Calculated properties

At the r2SCAN level, an In atom (bonded to 5 O; 3.99 Å from the defect) at an O vacancy holding one H (charge +1; as H on metal; the missing O was bonded to 1 In, 1 Ga and 2 Zn; nearest metals Zn at 2.0 Å, Zn at 2.0 Å, In at 2.5 Å, Ga at 2.9 Å and Ga at 3.2 Å) in amorphous indium gallium zinc oxide with an atomic ratio of In:Ga:Zn = 3:1:2 (remark: such values missed their lab check, which had only other elements; a learned potential made the glass) shows a quadrupole coupling C_Q of ¹¹⁵In of 181 MHz and a field-gradient asymmetry η of 0.50.

According to LAK on r2SCAN geometries, an In atom (bonded to 5 O; 2.85 Å from the defect) at an O vacancy (charge +2; the missing O was bonded to 4 In; nearest metals In at 2.2 Å, In at 2.5 Å, In at 2.9 Å, In at 3.0 Å and In at 3.6 Å) in glassy In2O3 (remark: such values missed their lab check, which had only other elements; a learned potential made the glass) has a quadrupole coupling C_Q of ¹¹⁵In of 295 MHz.

At the LAK on r2SCAN geometries level, an In atom (bonded to 6 O; to 5 O without the defect; 1.95 Å from the defect) at an O vacancy (charge +2; the missing O was bonded to 2 In and 2 Zn; nearest metals In at 2.0 Å, Zn at 2.3 Å, Zn at 2.3 Å, In at 3.0 Å and Zn at 3.4 Å) in amorphous indium gallium zinc oxide with an atomic ratio of In:Ga:Zn = 3:1:1 (remark: such values missed their lab check, which had only other elements; a learned potential made the glass; includes a lasting rearrangement of the glass) shows a quadrupole coupling C_Q of ¹¹⁵In of -283 MHz.

According to HSE06 on r2SCAN geometries, an In atom (bonded to 6 O; 2.61 Å from the defect) at interstitial H (charge -1; as a hydroxyl; nearest metals In at 2.6 Å, In at 2.6 Å, In at 2.7 Å, Ga at 2.8 Å and Ga at 2.9 Å) in amorphous In-Ga oxide (In:Ga = 3:1) (remark: such values missed their lab check, which had only other elements; a learned potential made the glass; it may ionize in a larger cell; metals trap two of the electrons, and in HSE06 such forms are almost never as stable as charge +1) has a quadrupole coupling C_Q of ¹¹⁵In of 61 MHz.